DFT results

gas-phase reaction ZrCp2(OtBu)2 → ZrCp2(OtBu) + OtBu by ωB97M(2)//PBE0-D3(BJ) (remark: not checked against measurements) => ΔH_diss(298 K) of the bond 404.0 kJ mol⁻¹
gas-phase reaction GeMe3(OtBu) → GeMe2(OtBu) + Me by ωB97M-V//PBE0-D3(BJ) => ΔH_diss(298 K) of the bond 332.3 kJ mol⁻¹, Gibbs free energy of reaction at 298 K and 1 bar 282 kJ mol⁻¹, Gibbs free energy of reaction at 500 K and 1 bar 248 kJ mol⁻¹, Gibbs free energy of reaction at 700 K and 1 bar 215 kJ mol⁻¹
the gas-phase reaction AsMe2(iPr) → AsMe2 + iPr by CCSD(T)//PBE0-D3(BJ) => ΔH_diss(298 K) of the bond 257.5 kJ mol⁻¹
the gas-phase reaction SiMe3(NC4H8) → SiMe3 + NC4H8, NC4H8: pyrrolidino by ωB97M-V//PBE0-D3(BJ) (remark: not checked against measurements) => ΔH_diss(298 K) of the bond 399.2 kJ mol⁻¹, Gibbs free energy of reaction at 298 K and 1 bar 345 kJ mol⁻¹, Gibbs free energy of reaction at 500 K and 1 bar 305 kJ mol⁻¹, Gibbs free energy of reaction at 700 K and 1 bar 266 kJ mol⁻¹
gas-phase reaction Ge(NHtBu)4 → Ge(NHtBu)3 + NHtBu by ωB97M(2)//PBE0-D3(BJ) (remark: not checked against measurements) => ΔH_diss(298 K) of the bond 324.8 kJ mol⁻¹
gas-phase reaction Sr(dmae)2 → Sr(dmae) + dmae, dmae: 2-dimethylaminoethoxo by CCSD(T)//PBE0-D3(BJ) (remark: not checked against measurements) => ΔH_diss(298 K) of the bond 447.4 kJ mol⁻¹
the gas-phase reaction GaCl2(NEt2) → GaCl2 + NEt2 by CCSD(T)//PBE0-D3(BJ) (remark: not checked against measurements) => ΔH_diss(298 K) of the bond 322.4 kJ mol⁻¹
gas-phase reaction PMe2(tBu) → PMe2 + tBu by ωB97M(2)//PBE0-D3(BJ) => ΔH_diss(298 K) of the bond 286.1 kJ mol⁻¹
gas-phase reaction B(CH2SiMe3)Cl2 → BCl2 + CH2SiMe3 by r2SCAN-D4//PBE0-D3(BJ) (remark: not checked against measurements) => ΔH_diss(298 K) of the bond 420.0 kJ mol⁻¹
the gas-phase reaction CuCp(NMe3) → CuCp + NMe3 by ωB97M(2)//PBE0-D3(BJ) (remark: this method missed its lab check) => ΔH_diss(298 K) of the bond 173.2 kJ mol⁻¹
gas-phase reaction AuMe(N2) → AuMe + N2 by ωB97M(2)//PBE0-D3(BJ) (remark: this method missed its lab check) => ΔH_diss(298 K) of the bond 60.4 kJ mol⁻¹
gas-phase reaction V(NtBu)F3 → V(NtBu)F2 + F by CCSD(T)//PBE0-D3(BJ) => ΔH_diss(298 K) of the bond 495.3 kJ mol⁻¹
gas-phase reaction SiH2(OMe2) → SiH2 + Me2O by ωB97M(2)//PBE0-D3(BJ) (remark: not checked against measurements) => ΔH_diss(298 K) of the bond 86.0 kJ mol⁻¹
the gas-phase reaction Y(NCO)3 → Y(NCO)2 + NCO by CCSD(T)//PBE0-D3(BJ) (remark: not checked against measurements) => ΔH_diss(298 K) of the bond 513.5 kJ mol⁻¹
gas-phase reaction Si(NH2)(OMe)3 → Si(NH2)(OMe)2 + OMe by ωB97M(2)//PBE0-D3(BJ) (remark: not checked against measurements) => ΔH_diss(298 K) of the bond 515.8 kJ mol⁻¹
the gas-phase reaction PMe2(iBu) → PMe2 + iBu by CCSD(T)//PBE0-D3(BJ) => ΔH_diss(298 K) of the bond 299.7 kJ mol⁻¹
gas-phase reaction MoBr4 → MoBr3 + Br by ωB97M-V//PBE0-D3(BJ) => ΔH_diss(298 K) of the bond 254.9 kJ mol⁻¹, Gibbs free energy of reaction at 298 K and 1 bar 213 kJ mol⁻¹, Gibbs free energy of reaction at 500 K and 1 bar 182 kJ mol⁻¹, Gibbs free energy of reaction at 700 K and 1 bar 152 kJ mol⁻¹
gas-phase reaction WF5(NHMe) → WF5 + NHMe by PBE0-D3(BJ) (remark: not checked against measurements) => ΔH_diss(298 K) of the bond 312.6 kJ mol⁻¹, reaction entropy at 298 K and 1 bar 199 J/(mol K)
the gas-phase reaction GaH(NMe2)2 → Ga(NMe2)2 + H by ωB97M(2)//PBE0-D3(BJ) (remark: not checked against measurements) => ΔH_diss(298 K) of the bond 346.5 kJ mol⁻¹
gas-phase reaction AsMe3 → AsMe2 + Me by CCSD(T)//PBE0-D3(BJ) => ΔH_diss(298 K) of the bond 271.3 kJ mol⁻¹
the gas-phase reaction Ga(NMe2)(OiPr)2 → Ga(NMe2)(OiPr) + OiPr by r2SCAN-D4//PBE0-D3(BJ) (remark: not checked against measurements) => ΔH_diss(298 K) of the bond 348.8 kJ mol⁻¹
gas-phase reaction GaCl2(OH) → GaCl2 + OH by ωB97M(2)//PBE0-D3(BJ) (remark: not checked against measurements) => ΔH_diss(298 K) of the bond 421.3 kJ mol⁻¹
gas-phase reaction Ga(EtCp) → Ga + EtCp by r2SCAN-D4//PBE0-D3(BJ) (remark: not checked against measurements) => ΔH_diss(298 K) of the bond 334.4 kJ mol⁻¹
gas-phase reaction TaF4(NiPr2) → TaF4 + NiPr2 by ωB97M(2)//PBE0-D3(BJ) (remark: not checked against measurements) => ΔH_diss(298 K) of the bond 371.0 kJ mol⁻¹
gas-phase reaction GeCl3(hmds) → GeCl3 + hmds, hmds: bis(trimethylsilyl)amido by ωB97M-V//PBE0-D3(BJ) (remark: not checked against measurements) => ΔH_diss(298 K) of the bond 368.2 kJ mol⁻¹, Gibbs free energy of reaction at 298 K and 1 bar 301 kJ mol⁻¹, Gibbs free energy of reaction at 500 K and 1 bar 255 kJ mol⁻¹, Gibbs free energy of reaction at 700 K and 1 bar 210 kJ mol⁻¹
gas-phase reaction Mg(acac)2(OMe2) → Mg(acac)2 + Me2O, acac: acetylacetonato by PBE0-D3(BJ) (remark: not checked against measurements) => ΔH_diss(298 K) of the bond 40.3 kJ mol⁻¹, reaction entropy at 298 K and 1 bar 144 J/(mol K)
gas-phase reaction ZnCl(NEt2) → ZnCl + NEt2 by PBE0-D3(BJ) (remark: not checked against measurements) => ΔH_diss(298 K) of the bond 273.3 kJ mol⁻¹, reaction entropy at 298 K and 1 bar 169 J/(mol K)
gas-phase reaction ZrCl3(Me-amd) → ZrCl3 + Me-amd, Me-amd: N,N'-dimethylacetamidinato by r2SCAN-D4//PBE0-D3(BJ) (remark: not checked against measurements) => ΔH_diss(298 K) of the bond 437.8 kJ mol⁻¹
gas-phase reaction ZrCl3(NiPr2) → ZrCl3 + NiPr2 by PBE0-D3(BJ) (remark: not checked against measurements) => ΔH_diss(298 K) of the bond 374.4 kJ mol⁻¹, reaction entropy at 298 K and 1 bar 197 J/(mol K)
gas-phase reaction AlH3(SMe2) → AlH3 + Me2S by PBE0-D3(BJ) (remark: this method missed its lab check) => ΔH_diss(298 K) of the bond 97.1 kJ mol⁻¹, reaction entropy at 298 K and 1 bar 133 J/(mol K)
gas-phase reaction Si(SiH3)Cl3 → Si(SiH3)Cl2 + Cl by PBE0-D3(BJ) => ΔH_diss(298 K) of the bond 438.0 kJ mol⁻¹, reaction entropy at 298 K and 1 bar 150 J/(mol K)
gas-phase reaction BH2(NEt2) → BH(NEt2) + H by r2SCAN-D4//PBE0-D3(BJ) (remark: not checked against measurements) => ΔH_diss(298 K) of the bond 422.0 kJ mol⁻¹